* GaPt2Zr2Sb (I-42d): PBEsol reciprocal of the direction-averaged inverse hole effective mass 0.610 m₀, Hill-averaged shear modulus G_H 63.31 GPa, isotropic Young's modulus in the Voigt–Reuss–Hill (VRH) scheme 166.3 GPa, elastic stiffness coefficient c11 217.4 GPa, elastic stiffness coefficient c12 115.1 GPa
* BiGaSr2O6 (C2/m): r2SCAN (remark: doubtful) reciprocal of the direction-averaged inverse hole effective mass 1.707 m₀
* Sn3Cd2O8 (C2/m): r2SCAN (remark: doubtful) reciprocal of the direction-averaged inverse hole effective mass 2.840 m₀
* Pb2CaI6 (C2/m): rVV10 reciprocal of the direction-averaged inverse hole effective mass 0.703 m₀, Hill-averaged shear modulus G_H 7.50 GPa, isotropic Young's modulus in the Voigt–Reuss–Hill (VRH) scheme 19.55 GPa, isotropic Poisson ratio (VRH) 0.304
* K4H2SeSI2 (Pm): r2SCAN reciprocal of the direction-averaged inverse hole effective mass 1.688 m₀, max. Γ phonon freq. (computed cell) 2645 cm-1, E_mix (ref. K2HSI and K2HSeI, both P21/m) 1.325 meV per atom
* ordered Ge0.8Sn0.2Te (R-3m): rev-vdW-DF2 reciprocal of the direction-averaged inverse hole effective mass 0.045 m₀
* VCsOBr2Cl2 (C2): mBEEF (remark: doubtful) reciprocal of the direction-averaged inverse hole effective mass 3.453 m₀
* Pb4SnS2Te3 (Cm): optB86b-vdW reciprocal of the direction-averaged inverse hole effective mass 0.121 m₀
* SnCuLiMgSe4 (I-4): MS1 reciprocal of the direction-averaged inverse hole effective mass 0.456 m₀
* gallium orthotantalate (Cmmm): WC reciprocal of the direction-averaged inverse hole effective mass 1.818 m₀
* GaNbO4 (F-43m): PBEsol (remark: doubtful) reciprocal of the direction-averaged inverse hole effective mass 3.805 m₀
* CdTl2F4 (I4/mmm): EV93 (remark: doubtful) reciprocal of the direction-averaged inverse hole effective mass 1.767 m₀
* Cu2BaO4 (I41/a): PBEsol (remark: doubtful) reciprocal of the direction-averaged inverse hole effective mass 3.452 m₀
* CdLi2SiSe4 (I-4): rev-vdW-DF2 reciprocal of the direction-averaged inverse hole effective mass 1.062 m₀
* SnRb2H6 (Fm-3m): r2SCAN+SOC reciprocal of the direction-averaged inverse hole effective mass 1.089 m₀
* ordered Cs0.25K0.75Cl (Cmmm): r2SCAN (remark: doubtful) reciprocal of the direction-averaged inverse hole effective mass 1.874 m₀